First-principles data

[DFT (r2SCAN)] Ca5Mg4Ag [P4/mmm]: real permittivity ε′ at 633 nm = -6.1, imaginary part of the dielectric constant at a wavelength of 633 nm = 8.3
[DFT (r2SCAN)] TiHfN [Pmn2₁]: real permittivity ε′ at 633 nm = 5.4, imaginary part of the dielectric constant at a wavelength of 633 nm = 17